Calculated properties

PBEsol ΔSCF on r²SCAN+rVV10 geometries gives a C atom (in C3H9Si; bonded to 3 H and Si; one of 3 alike) of the adsorbed product of the step SiHMe3 → SiMe3* + H* on bare (111)-oriented copper surface (adsorbate coverage of 1.14 per nm²) (remark: its lab check passed, but had no case like this; the product may have lower forms) a core-level C 1s binding energy (from the Fermi level, calibrated to one measured line) of 283.57 eV.
PBEsol ΔSCF on r²SCAN+rVV10 geometries predicts that a C atom (in C8H23N2Si; bonded to 2 H, N and C; C-N 1.46 Å, C-C 1.52 Å; one of 2 alike) of reacted SiH2(NEt2)2 (turned into C8H23N2Si (with H from the slab, on Ru)) on H-covered Ru(0001) (θ = 1 ML, fcc sites) (adsorbate coverage of 0.63 per nm²) (remark: its lab check passed, but had no case like this; other products may be lower; the hole is probably overscreened in this small cell) has a core-level C 1s binding energy (from the Fermi level, calibrated to one measured line) of 285.91 eV.
HSE06 ΔSCF on r²SCAN+rVV10 geometries gives a C atom (bonded to H, 2 C and Ru; C-C 1.42 to 1.52 Å, C-Ru 2.23 Å; one of 2 alike) of intact adsorbed RuCp2 on clean GaN(10-10) (adsorbate coverage of 1.01 per nm²) (remark: its lab check passed, but had no case like this; partly dissociated, with a bond stretched by over 18%) a core-level C 1s binding energy (from the vacuum level of the adsorbate-free surface, calibrated to one measured line) of 288.85 eV.
r²SCAN ΔSCF on r²SCAN+rVV10 geometries predicts that a C atom (in C8H18N2W; bonded to 3 H and C; one of 6 alike) of the adsorbed product of the step O-H* + O-W(NtBu)2(NMe2)* → (O)2W(NtBu)2* + HNMe2 (earlier: W(NtBu)2(NMe2)2 binds at O-H and loses NMe2 as HNMe2) on amorphous InGaZnO4 with 6.9 OH groups/nm² (adsorbate coverage of 0.86 per nm²) (remark: its lab check passed, but had no case like this; one small patch, and a learned potential made the glass; the surface is metastable, as it has a lower form; the product may have lower forms) has a core-level C 1s binding energy (from the vacuum level of the adsorbate-free surface, calibrated to one measured line) of 289.66 eV.
HSE06 ΔSCF on r²SCAN+rVV10 geometries predicts that a C atom (in C4H10O2Sb; bonded to 2 H, O and C; one of 2 alike) of the adsorbed product of the step Si-H* + Sb(OEt)3 → Si-Sb(OEt)2* + EtOH on Si(100)-(2×1) with the dangling bond of every dimer atom saturated by one H (adsorbate coverage of 0.85 per nm²) (remark: its lab check passed, but had no case like this; the product may have lower forms; less sure, as electrons probably drifted into a level that the hole pulls down) has a core-level C 1s binding energy (from the vacuum level of the adsorbate-free surface, calibrated to one measured line) of 290.53 eV.
PBEsol ΔSCF on r²SCAN+rVV10 geometries predicts that a C atom (bonded to 2 H, N and C; one of 4 alike) of intact adsorbed Zr(NEtMe)4 on amorphous Al2O3 with 7.2 OH groups/nm² (adsorbate coverage of 0.45 per nm²) (remark: its lab check passed, but had no case like this; one small patch, and a learned potential made the glass; the surface is metastable, as it has a lower form; at best metastable, as a reacted form is lower; a bond of the surface opens) has a core-level C 1s binding energy (from the vacuum level of the adsorbate-free surface, calibrated to one measured line) of 290.70 eV.
PBEsol ΔSCF on r²SCAN+rVV10 geometries gives a C atom (bonded to 2 H, O and C; one of 3 alike) of intact adsorbed (3-aminopropyl)triethoxysilane on am-SiO2 with a surface F concentration of 4.1 at./nm² (adsorbate coverage of 0.69 per nm²) (remark: its lab check passed, but had no case like this; one small patch, and a learned potential made the glass; the surface is metastable, as it has a lower form) a core-level C 1s binding energy (from the vacuum level of the adsorbate-free surface, calibrated to one measured line) of 292.42 eV.
r²SCAN ΔSCF on r²SCAN+rVV10 geometries predicts that a C atom (bonded to H and 2 C, and to Si of the surface) of intact adsorbed Ru(EtCp)2 on bare Si0.5Ge0.5(100) slab with surface dimers buckled in a p(2 × 2) pattern (adsorbate coverage of 0.82 per nm²) (remark: its lab check passed, but had no case like this; one random arrangement of the alloy; partly dissociated, with a bond stretched by over 18%) has a core-level C 1s binding energy (from the vacuum level of the adsorbate-free surface, calibrated to one measured line) of 289.34 eV.
PBEsol ΔSCF on r²SCAN+rVV10 geometries gives a C atom (in C4H10AlO; bonded to 3 H and Al) of the adsorbed product of the step AlMe2(OiPr) → AlMe(OiPr)* + Me* on clean β-Si3N4(0001) surface (adsorbate coverage of 0.67 per nm²) (remark: its lab check passed, but had no case like this; the surface is metastable, as it has a lower form; the product may have lower forms) a core-level C 1s binding energy (from the vacuum level of the adsorbate-free surface, calibrated to one measured line) of 288.98 eV.
PBEsol ΔSCF on r²SCAN+rVV10 geometries predicts that a C atom (bonded to 2 H, N and C; one of 4 alike) of intact adsorbed Hf(NEtMe)4 on Mo(110), with half a layer of O in threefold hollows (2×1) (coverage 0.55 per nm²) (remark: its lab check passed, but had no case like this; at best metastable, as a reacted form is lower) has a core-level C 1s binding energy (from the Fermi level, calibrated to one measured line) of 284.85 eV.
r²SCAN ΔSCF on r²SCAN+rVV10 geometries predicts that a C atom (in a molecule with no bond to the surface; bonded to H, 2 C and Ru; one of 8 alike) of intact adsorbed Ru(EtCp)2 on bare MgO(100) (coverage 0.71 per nm²) (remark: its lab check passed, but had no case like this) has a core-level C 1s binding energy (from the vacuum level of the adsorbate-free surface, calibrated to one measured line) of 289.21 eV.
PBEsol ΔSCF on r²SCAN+rVV10 geometries gives a C atom (bonded to 3 H and Al; one of 2 alike) of intact adsorbed AlHMe2 on amorphous HfO2 with 6.7 OH groups/nm² (adsorbate coverage of 0.84 per nm²) (remark: its lab check passed, but had no case like this; one small patch, and a learned potential made the glass) a core-level C 1s binding energy (from the vacuum level of the adsorbate-free surface, calibrated to one measured line) of 287.79 eV.
r²SCAN ΔSCF on r²SCAN+rVV10 geometries predicts that a C atom (bonded to 3 H and C) of intact adsorbed EtCOOH on distorted form of the adsorbate-free c-TaN(100) surface (adsorbate coverage of 0.65 per nm²) (remark: its lab check passed, but had no case like this; the thin slab distorts; the surface is metastable, as it has a lower form; the slab is probably too thin, so it may be 0.4 eV off; at best metastable, as a reacted form is lower) has a core-level C 1s binding energy (from the Fermi level, calibrated to one measured line) of 285.92 eV.
RPBE ΔSCF on r²SCAN+rVV10 geometries predicts that a C atom (bonded to 3 H and C; one of 3 alike) of intact adsorbed tBuCOOH on bare (0001)-oriented cobalt surface (adsorbate coverage of 1.19 per nm²) (remark: its lab check passed, but had no case like this; the hole is probably overscreened in this small cell; a charge-transfer final state, so the main line may lie higher) has a core-level C 1s binding energy (from the Fermi level, calibrated to one measured line) of 285.88 eV.
RPBE ΔSCF on r²SCAN+rVV10 geometries predicts that a C atom (in C6H14NSi; bonded to 3 H and C; one of 4 alike) of reacted SiH3(NiPr2) (split into C6H14NSi (on Pt) and 3 × H (on Pt)) on bare (111)-oriented platinum surface (adsorbate coverage of 0.94 per nm²) (remark: its lab check passed, but had no case like this; other products may be lower) has a core-level C 1s binding energy (from the Fermi level, calibrated to one measured line) of 284.41 eV.
HSE06 ΔSCF on r²SCAN+rVV10 geometries gives a C atom (bonded to H, 2 C and Ru; one of 7 alike) of intact adsorbed Ru(EtCp)2 on monoclinic ZrO2(-111) hydroxylated to 4.5 bridged OH groups/nm² (adsorbate coverage of 0.75 per nm²) (remark: its lab check passed, but had no case like this) a core-level C 1s binding energy (from the vacuum level of the adsorbate-free surface, calibrated to one measured line) of 289.45 eV.
r²SCAN ΔSCF on r²SCAN+rVV10 geometries gives a C atom (in C11H10Co2O5; bonded to 2 C and 2 Co) of the adsorbed product of the step CCTBA → CO* + C11H10Co2O5* (CCTBA dissociates at its Co-C bond) on bare Ir(111) (coverage 0.98 per nm²) (remark: its lab check passed, but had no case like this; the product may have lower forms) a core-level C 1s binding energy (from the Fermi level, calibrated to one measured line) of 283.49 eV.
PBEsol ΔSCF on r²SCAN+rVV10 geometries gives a C atom (bonded to H and C, and to Si and Ti of the surface; one of 2 alike) of intact adsorbed C2H2 on clean C54-TiSi2(001) (adsorbate coverage of 0.64 per nm²) (remark: its lab check passed, but had no case like this; the thin slab distorts; the surface is metastable, as it has a lower form) a core-level C 1s binding energy (from the Fermi level, calibrated to one measured line) of 283.22 eV.
r²SCAN ΔSCF on r²SCAN+rVV10 geometries gives a C atom (in C8H13Pt; bonded to 3 H and C) of the adsorbed product of the step Pt(MeCp)Me3 → Pt(MeCp)Me2* + Me* on bare (111)-oriented aluminum surface (adsorbate coverage of 0.91 per nm²) (remark: its lab check passed, but had no case like this; the product may have lower forms; the hole is probably overscreened in this small cell; a charge-transfer final state, so the main line may lie higher) a core-level C 1s binding energy (from the Fermi level, calibrated to one measured line) of 285.60 eV.
r²SCAN ΔSCF on r²SCAN+rVV10 geometries predicts that a C atom (in CH3AlCl; bonded to 3 H and Al) of the adsorbed product of the step O-H* + AlMe2Cl → O-AlMeCl* + CH4 on amorphous Ta2O5 with 4.7 OH groups/nm² (adsorbate coverage of 0.79 per nm²) (remark: its lab check passed, but had no case like this; one small patch, and a learned potential made the glass; the surface is metastable, as it has a lower form; the product may have lower forms) has a core-level C 1s binding energy (from the vacuum level of the adsorbate-free surface, calibrated to one measured line) of 287.56 eV.
PBEsol ΔSCF on r²SCAN+rVV10 geometries predicts that a C atom (in C5H7O; bonded to H and 2 C, and to Ti of the surface) of reacted acetylacetone (enol) (split into C5H7O (on Ti), O (on Ti) and H (on Ti)) on bare (0001)-oriented titanium surface (adsorbate coverage of 0.84 per nm²) (remark: its lab check passed, but had no case like this; other products may be lower) has a core-level C 1s binding energy (from the Fermi level, calibrated to one measured line) of 284.07 eV.
RPBE ΔSCF on r²SCAN+rVV10 geometries predicts that a C atom (bonded to 3 C, and to Rh of the surface) of intact adsorbed Pt(MeCp)Me3 on bare (111)-oriented rhodium surface (adsorbate coverage of 1.01 per nm²) (remark: its lab check passed, but had no case like this; partly dissociated, with a bond stretched by over 18%) has a core-level C 1s binding energy (from the Fermi level, calibrated to one measured line) of 283.66 eV.
PBEsol ΔSCF on r²SCAN+rVV10 geometries gives a C atom (bonded to H, 2 C and Zr; one of 5 alike) of intact adsorbed ZrCp(NMe2)3 on bare NiSi(010), in the setting Pnma, whose b is the shortest axis (coverage 0.44 per nm²) (remark: its lab check passed, but had no case like this; the thin slab distorts; the surface is metastable, as it has a lower form; partly dissociated, with a bond stretched by over 18%; a charge-transfer final state, so the main line may lie higher) a core-level C 1s binding energy (from the Fermi level, calibrated to one measured line) of 284.90 eV.
r²SCAN ΔSCF on r²SCAN+rVV10 geometries gives a C atom (in C2H5; bonded to 2 H and C, and to Zn of the surface) of reacted AlEt3 (split into C4H10Al (on O) and C2H5 (on Zn)) on (0001) face of wurtzite-structure ZnO after hydroxylation, carrying 5.6 OH bridges per nm² (adsorbate coverage of 0.92 per nm²) (remark: its lab check passed, but had no case like this; the slab has an unscreened polarization field; the slab's own field lowers the top's lines by roughly 0.2 eV against the substrate's; other products may be lower) a core-level C 1s binding energy (from the vacuum level of the adsorbate-free surface, calibrated to one measured line) of 286.49 eV.
r²SCAN ΔSCF on r²SCAN+rVV10 geometries predicts that a C atom (bonded to 3 H and Ga) of intact adsorbed GaMe3 on bare W(110) (coverage 0.88 per nm²) (remark: its lab check passed, but had no case like this; at best metastable, as a reacted form is lower) has a core-level C 1s binding energy (from the Fermi level, calibrated to one measured line) of 283.30 eV.
PBEsol ΔSCF on r²SCAN+rVV10 geometries predicts that a C atom (in C9H17N2Zr; bonded to 3 H and N; 0.9 Å above the adsorbate-free surface's top heavy atom) of the adsorbed product of the step O-H* + ZrCp(NMe2)3 → O-Zr(C5H5)(NMe2)2* + HNMe2 on OH-terminated bixbyite In2O3(111) with a bridging OH density of 3.4 nm⁻² (adsorbate coverage of 0.56 per nm²) (remark: its lab check passed, but had no case like this; the product may have lower forms) has a core-level C 1s binding energy (from the vacuum level of the adsorbate-free surface, calibrated to one measured line) of 290.24 eV.
PBEsol ΔSCF on r²SCAN+rVV10 geometries gives a C atom (in C4F3; bonded to 2 C and F) of reacted hexafluorobutadiene (split into 3 × F (on La) and C4F3 (on La and O)) on clean h-La2O3(0001) surface (adsorbate coverage of 0.83 per nm²) (remark: its lab check passed, but had no case like this; other products may be lower; a little less sure, as it converged slowly) a core-level C 1s binding energy (from the vacuum level of the adsorbate-free surface, calibrated to one measured line) of 292.24 eV.
r²SCAN ΔSCF on r²SCAN+rVV10 geometries gives a C atom (in CH3; bonded to 3 H, and to Ge of the surface) of reacted InMe3 (split into C2H6In (on Ge) and CH3 (on Ge)) on Ge(100)-(2×1) with the dangling bond of every dimer atom saturated by one H (adsorbate coverage of 0.78 per nm²) (remark: its lab check passed, but had no case like this; other products may be lower) a core-level C 1s binding energy (from the vacuum level of the adsorbate-free surface, calibrated to one measured line) of 289.09 eV.
r²SCAN ΔSCF on r²SCAN+rVV10 geometries predicts that a C atom (in C6H18HfN3; bonded to 3 H and N; 2.0 Å above the adsorbate-free surface's top heavy atom; one of 5 alike) of the adsorbed product of the step Hf(NMe2)4 → Hf(NMe2)3* + NMe2* on clean β-Ga2O3(010) surface (adsorbate coverage of 0.73 per nm²) (remark: its lab check passed, but had no case like this; the surface is metastable, as it has a lower form; the product may have lower forms) has a core-level C 1s binding energy (from the vacuum level of the adsorbate-free surface, calibrated to one measured line) of 291.53 eV.